First-principles data

monoclinic Sb(BF₄)F₄ (P2₁/c) | r²SCAN+rVV10 | ρ_calc: 3.45 g cm⁻³ | E_compound − E_competing phases: 31 meV atom⁻¹ | cohesive energy (E_coh): 4.26 eV/atom
rhombohedral Pr₃PdPt₈ (R3m) | r2SCAN meta-GGA | bulk modulus B: 161 GPa
B20 RuGe (P2₁3), (110)-oriented surface | r2SCAN meta-GGA | surface energy per unit area: 1.81 J/m2
SrCaN (R3m) | r2SCAN meta-GGA | ΔE_f: -0.77 eV/atom
rhombohedral K₂Mn₃I₈ (R-3m) | r²SCAN+U+rVV10 | bulk modulus B: 17 GPa
monoclinic AgZnGaS₃ (Cm), (31-1)-oriented surface | r²SCAN+rVV10 | surface energy per unit area: 0.69 J/m2
orthorhombic Mn₃Sn₂ (Pnma), (001)-oriented surface | the study of adsorption in BEEF-vdW (on RPBE's structures) | standard deviation of the oxygen adsorption energy over the BEEF-vdW ensemble: 0.25 eV
hexagonal BaPb₃O₄ (P-62c) | r2SCAN meta-GGA | ρ_calc: 8.13 g cm⁻³ | E_compound − E_competing phases: -9 meV atom⁻¹ | cohesive energy (E_coh): 4.41 eV/atom
cubic Nb₆RuPd (Pm-3), (210)-oriented surface | r2SCAN meta-GGA | work function: 4.06 eV
η2-CuAl, (10-1)-oriented surface | r²SCAN+rVV10 | work function: 4.46 eV
double perovskite Ba₂ZnReO₆ | r2SCAN meta-GGA | ΔE_f: -2.40 eV/atom
Dy5Au2Sb (I4/mcm) | r2SCAN meta-GGA (remark: 4f moments left out) | total magnetic moment per atom: 0.00 μB per atom
cubic AgTe₃ (Im-3m), (310)-oriented surface | r²SCAN+rVV10 (remark: perhaps lowered by a distortion) | surface energy per unit area: 0.39 J/m2
orthorhombic NbRe (Cmmm), dilute solid solution of chromium | DFT (PBEsol) | Cr solution enthalpy: 0.28 eV | ΔH_sol(Cr) at saturation: 0.29 eV | ΔV per Cr atom: -2.7 Å³
trigonal KGdCu₂P₂ (P-3m1), (0001)-oriented surface | RPBE | RPBE ΔE_ads(*H): 0.35 eV | RPBE ΔE_ads(*S): -0.40 eV | ΔE_H* − ΔE_S* (RPBE): 0.75 eV
orthorhombic strontium aluminate (Cmcm) | r2SCAN meta-GGA | shear modulus G: 93 GPa | elastic modulus (E): 239 GPa
orthorhombic ordered Mg₀.₇₅Zn₀.₂₅Se (Pmn2₁) | HSE06 hybrid DFT | calculated lowest direct bandgap: 3.39 eV
orthorhombic MgNiAl₄ (Pmma), (212)-oriented surface, NSP calculation | r2SCAN meta-GGA | surface energy per unit area: 1.17 J/m2
Hf7W(P2O7)8 (P1) | r2SCAN meta-GGA | cell volume per atom: 14.6 Å³ per atom
trigonal hafnium diselenide (P-3m1), Cᵢ | the study of a defect (r²SCAN+rVV10, against HSE06's band edges) | ΔH_f of the defect at E_F = E_VBM + E_g/2 in its most favorable growth limit: 3.65 eV | midgap interstitial formation energy E_form relative to the elemental phase: 3.65 eV
monoclinic Ba₂VO₄ (P2₁/c) | r²SCAN+U | cell volume per atom: 17.3 Å³ per atom
B1 magnesium sulfide, Sn_{S} | the study of a defect (r²SCAN, along one configuration coordinate) | defect emission linewidth (FWHM) at room temperature: 0.45 eV | defect electron-phonon coupling strength (Huang-Rhys S): 14.7
Mg2HgTe3 (Cc) | r2SCAN meta-GGA | ΔE_f: -0.76 eV/atom
hexagonal Ti₄Co₃Ni₉ (P-6m2) | r2SCAN meta-GGA | bulk modulus B: 207 GPa
HfTi4N6 (Cmcm), dilute O solute | r2SCAN meta-GGA | E_sol(O_N): -3.13 eV | E_sol(O_N) at the solubility limit: 0.48 eV | relaxation volume of O on the N site: -0.9 Å³
LiNbO3-type magnesium titanate | r2SCAN meta-GGA | ΔE_f: -3.22 eV/atom; vs expt.: MgTiO3 (R-3): formation enthalpy -3.2567 eV/atom (298 K)
LiTi2O4 (P-1) | r²SCAN+U | shear modulus G: 55 GPa | elastic modulus (E): 139 GPa
monoclinic LuBi₁₂Sc₁₁O₄₈ (C2) | r²SCANh | total magnetic moment per atom: 0.00 μB per atom
triclinic ZrTi₂O₆ (P1) | TASK | calculated electronic band gap: 3.53 eV
hexagonal CeNi₃Zn₂ (P6/mmm) | r2SCAN meta-GGA (remark: the magnetic order is undecided) | max. atomic moment: 0.86 μB | saturation magnetization: 0.00 T | abs((N_↑ − N_↓)/(N_↑ + N_↓)) at E_F: 0.00 %
tetragonal ordered Mg₀.₅Zn₀.₅S (I-42d) | r2SCAN meta-GGA | ρ_calc: 3.03 g cm⁻³ | E_compound − E_competing phases: 25 meV atom⁻¹ | cohesive energy (E_coh): 3.57 eV/atom
orthorhombic Sc₅As₄Te (Immm) | r2SCAN meta-GGA | shear modulus G: 59 GPa | elastic modulus (E): 143 GPa